With LAK on r²SCAN geometries, we obtain for a Ga atom (neighbours O at 1.83, 1.88, 1.89 and 1.89 Å; H at 2.19 Å; nearest metal Ga at 2.82 Å; 2.07 Å from the defect) at an O vacancy holding one H (charge 0; as H on metal; the missing O was bonded to 3 Ga; nearest metals Ga at 1.9 Å, Ga at 2.1 Å, Ga at 2.1 Å, Ga at 3.1 Å and Ga at 3.6 Å) in amorphous Ga2O3 (remark: not checked against measurements; a learned potential made the glass; the isotropic part lacks core polarization; this form is never the stable one in HSE06) an A$_{iso}$(⁶⁹Ga) of 266 MHz, a principal value of A(⁶⁹Ga) with the smallest magnitude of 260 MHz, a ⁶⁹Ga hyperfine coupling A$_{yy}$ (intermediate-magnitude principal value) of 260 MHz and a ⁶⁹Ga hyperfine coupling A$_{zz}$ (largest-magnitude principal value) of 277 MHz.

With LAK on r²SCAN geometries, we obtain for a Ga atom (neighbours O at 1.84, 1.84, 1.90 and 2.00 Å; nearest metal Zn at 2.80 Å; 2.71 Å from the defect) at an O vacancy (charge +1; the missing O was bonded to 2 Ga and 1 Zn; nearest metals Ga at 1.9 Å, Zn at 2.2 Å, Ga at 2.7 Å, Ga at 3.1 Å and Ga at 3.3 Å) in amorphous GaZnO_x (Ga/Zn = 2/1) (remark: not checked against measurements; a learned potential made the glass; the isotropic part lacks core polarization; this form is never the stable one in HSE06) an A$_{iso}$(⁶⁹Ga) of 37.1 MHz, a principal value of A(⁶⁹Ga) with the smallest magnitude of 36.6 MHz, a ⁶⁹Ga hyperfine coupling A$_{yy}$ (intermediate-magnitude principal value) of 37.3 MHz and a ⁶⁹Ga hyperfine coupling A$_{zz}$ (largest-magnitude principal value) of 37.5 MHz.